Calculated properties

diamond cubic Si (Fd-3m), Cu on Si's site, net spin 0 μB at charge -1 and 1 μB at charge -2 by HISS (remark: the spin is unsure; a lower electronic state was found; other motions may carry the capture; the carrier changes its orbital on the way; such barriers missed their lab check, and real ones can be far lower) → hole capture barrier from Marcus theory (initial charge state -2) 1.15 eV
amorphous Al2O3 surface with an OH density of 7.2 nm⁻², reaction PH3 → PH2* + H* (with the H going to the surface's O), 1.11 nm² cell by HSE06-D3(BJ)//r2SCAN+rVV10 (remark: r2SCAN+rVV10 missed its lab check on barriers; includes a surface proton's move; one patch of a glass that a learned potential made; other bonds change too; the slab has a lower form) → reaction barrier from the adsorbed state 1.35 eV
Rh(acac)(cod) adsorbed on Rh(111) precovered with 10.2 Si per nm², 1.57 nm² cell, acac: acetylacetonate, cod: 1,5-cyclooctadiene by rev-vdW-DF2 (remark: this method missed its lab check on clean surfaces; a bond is so stretched that an adsorbate may be little more than its pieces; an adsorbed state may be short-lived; it binds differently on the clean surface) → change in adsorption energy relative to the clean surface (positive = weaker binding) -0.99 eV
P42/nmc tetragonal ZrO2, Mg on 6.25% of cation sites, compensating O vacancies on 3.12% of O sites, clamped to the polar phase's (111) plane at +2% biaxial strain, in its own lowest orientation, one quasi-random Zr30Mg2O62 cell by r²SCAN (remark: not checked against measurements; the tetragonal cell is distorted, and is tetragonal only on average) → ⟨ε_∞⟩ 4.88
perovskite SrTiO3 with 2 substitutional Ta_Ti and 1 V_Sr in 8 formula units, lowest arrangement found, stress-free, space group P2, pseudocubic axes a ≤ b ≤ c by DFT-LDA (remark: not checked against measurements; omits the quantum motion that keeps real SrTiO3 non-polar; includes local shifts around the defects) → average polar shift of Ti in the a direction 0.000 Å, average b-axis polar displacement of titanium atoms 0.000 Å, average polar displacement of Ti along c 0.088 Å
the reaction CCCC* → 2 C2* on Ru/Si-terminated CsCl-type RuSi(110) by harmonic transition-state theory on RPBE//rev-vdW-DF2 (remark: the surface itself rearranges) → base-10 logarithm of the forward reaction rate constant in s⁻¹ at 200 °C 1.8, base-10 logarithm of the forward reaction rate constant in s⁻¹ at 300 °C 3.8, base-10 logarithm of the forward reaction rate constant in s⁻¹ at 400 °C 5.1
amorphous mixed oxide of indium, gallium and zinc in the atomic proportions 1:3:2, Ga atom (bonded to 4 O; 3.85 Å from the defect) at an O vacancy (charge 0; the missing O was bonded to 2 Ga and 1 Zn; nearest metals Ga at 1.5 Å, Ga at 1.8 Å, Zn at 2.7 Å, Ga at 3.4 Å and Zn at 3.5 Å) by r²SCAN (remark: such values missed their lab check; a learned potential made the glass) → ⁷¹Ga quadrupole coupling constant (C_Q) -17.6 MHz, asymmetry parameter of the nuclear quadrupole interaction 0.51
gas-phase dissociative electron attachment e⁻ + Si(tBu)Cl2 → Si(tBu)Cl + Cl⁻ by r2SCAN-D4//ωB97X-D3(BJ) (remark: not checked against measurements) → thermochemical threshold E_th(0 K) 0.19 eV
OH-terminated amorphous InGaZnO4 (6.9 OH nm⁻²), O atom (in Cl2HOZr; bonded to H and Zr, and to In of the surface) of the adsorbed product of the step O-ZrCl3* + H2O → O-ZrCl2(OH)* + HCl (earlier: ZrCl4 binds at O-H and loses Cl as HCl), coverage 0.86 per nm² by r2SCAN+rVV10 (remark: one small patch, and a learned potential made the glass; the surface is metastable, as it has a lower form; the product may have lower forms) → O–H bond length 0.96 Å, O–Zr bond length 2.14 Å, r(O_ads–In_surf) 2.19 Å, z coordinate relative to the highest non-hydrogen atom of the slab without adsorbate 0.3 Å
regular In-O bond near the a-HfO2/a-InGaZn4O7 interface, 0.7 Å into the amorphous InGaZn4O7 from interface 2, total charge 0, reaction: among the atoms of In-O + H2O, a step that breaks Zn-O, O-Hf, Hf-O, Hf-O and O-H and forms In-O, Zn-O, Hf-O and O-H by HISS (remark: one path at one site in one model; a more direct path may be much lower; not checked against measurements) → apparent reaction barrier measured from the isolated neutral site and gaseous H2O 0.24 eV
aqueous cleavage of the Si-O bond of Si(OSiH3)2(SiH3)-OSiH3 (a cluster model of silicon's native oxide) by F⁻, 3 further explicit waters, etchant at 1 mol/L, associative path by ωB97M-V/SMD//B3LYP-D4 (remark: this method missed its lab check) → electronic part (gas phase) of the Gibbs activation barrier at 25 °C -92.7 kJ mol⁻¹, implicit-solvent correction to the activation free energy at 25 °C 76.9 kJ mol⁻¹, vibrational zero-point term in the activation Gibbs energy at T = 25 °C 14.9 kJ mol⁻¹, thermal enthalpy term ΔH‡_therm of the Gibbs energy of activation at 25 °C -6.9 kJ mol⁻¹, −TΔ‡S (25 °C) 76.3 kJ mol⁻¹
dissociation of CoCl(NH2) into Co(NH2) and Cl in the gas phase by ωB97M-V//ωB97X-D3(BJ) (remark: not checked against measurements; spin-contaminated) → dissociation energy at 0 K 4.44 eV
In2O3 (Ia-3) doped with tin to 9.5×10²⁰ cm⁻³ (3.12% of the indium sites), periodic array of neutral dopants, site beside 6 O, at the undoped r2SCAN lattice, site symmetry -3, no spin-orbit coupling by LAK on r2SCAN geometries (remark: the same calculation in HSE06 missed its lab check; another form is close in energy, and other methods may prefer it) → calculated energy gap change of the dopant-free host with an equal number of excess electrons in a homogeneous neutralizing background -0.006 eV, optical gap widening in a charged cell of the undoped host with as many extra electrons and a uniform positive background 1.180 eV, optical effective mass for the same electron doping modelled by a uniform neutralising background instead of dopants 0.392 m0, unscreened plasma frequency of the undoped host with the same number of electrons in a jellium background 1.83 eV
polar orthorhombic (Pca21) Hf0.5Zr0.5O2 with Y on 6.25% of the cation sites and compensating vacancies on 1.56% of the O sites, (111) film at 0% biaxial strain, one quasi-random Hf15Zr15Y2O63 cell, uniform polarization reversal with oxygen crossing the cation planes, through Pbcm by DFT-LDA (remark: the same calculation in r2SCAN+rVV10 missed its lab check; real films switch at far lower fields) → intrinsic coercive field from the maximum slope of the switching path, forward 18.7 MV/cm, homogeneous-switching coercive field from the path's steepest slope, backward 17.4 MV/cm
4H-SiC(0001), with one OH on each top Si atom, after replacing 6.1 OH per nm² by F, reaction OH(surface) + 1/2 F2(g) → F(surface) + 1/2 O2(g) + 1/2 H2(g), 0.98 nm² cell by HSE06//r2SCAN+rVV10 (remark: r2SCAN+rVV10 missed its lab check on metals; on the hexagonally stacked one of this polytype's two terraces; the starting surface has a lower form) → coverage-averaged reaction energy, 0 → this coverage -0.56 eV
gaseous GeMe3(OCH2CF3), name: trimethyl(2,2,2-trifluoroethoxy)germane by r2SCAN-D4//ωB97X-D3(BJ) (remark: not checked against measurements; the ion is at best metastable; a dipole-bound anion wouldn't show in this basis) → adiabatic electron affinity -0.54 eV
N_O in amorphous In-Ga-Zn-O (In:Ga:Zn = 1:1:2), at an O site originally bonded to Ga at 1.79 Å, Ga at 1.85 Å, Zn at 1.94 Å by DD-PBE0 (remark: a learned potential made the glass; not checked against measurements, and a related check on crystals missed; a single hole may be bound too weakly; one site in one model) → effective correlation energy U -0.39 eV
elementary step CHNH2* → CNH2* + H* at the Ni/Si-terminated (111) surface of NiSi by optB88-vdW//rev-vdW-DF2 (remark: not checked against measurements) → Δ_rE for separately adsorbed species 0.32 eV
one Y atom on free-standing pristine monolayer 1T-TiS2, where it lands by r2SCAN+rVV10 → Bader charge on the Y atom 1.89 e, shortest Y-S distance 2.46 Å, shortest Y-Ti distance 3.56 Å
amorphous In-Ga-Sn-Zn oxide (In:Ga:Sn:Zn = 2:1:1:2) by r²SCAN (remark: a learned potential made the glass; not checked against measurements) → 3-fold coordinated O fraction 41 %, 4-fold coordinated O fraction 58 %, 5-fold coordinated O fraction 1 %
aqueous [VO2(C2H4O2)(H2O)3]⁺, distorted octahedral, singlet, ligand bound by 1 carboxyl O, protonated at carboxyl O; ligand, in any protonation state: acetate by ωB97M-V/SMD//B3LYP-D4 with no outer waters → partial charge on V from IAO population analysis 1.42 e, intrinsic atomic orbital charge on the acetate ligand 0.06 e, mean IAO charge per oxido ligand -0.53 e, mean q_IAO per H₂O ligand 0.20 e, maximum hydrogen IAO charge 0.451 e
initially bare NiAl(110), after adsorbing 26.0 F per nm², removal of one surface atom as AlF3(g), 0.92 nm² cell by rev-vdW-DF2//r2SCAN+rVV10 (remark: not checked against measurements; a rebuilt layer, which a real surface needn't reach; an upper bound) → minimum removal energy over the sites sampled, any ligands coming from the surface 2.43 eV
O overlayer of adatoms on Si-terminated TaSi2(10-12), 1.53 nm² cell by optB88-vdW//rev-vdW-DF2 (remark: not checked against measurements; the surface itself rearranges; may be far too high, as forms that rebuild the surface were set aside) → mean formation energy per adsorbate at 19.6 per nm², against O2(g) -3.81 eV
pristine Al(111), Si atom (bonded to N and 3 C) of intact adsorbed SiMe3(NMe2), coverage 0.91 per nm² by r2SCAN on r2SCAN+rVV10 geometries → ground-state partial charge on Si from Bader analysis 2.84 e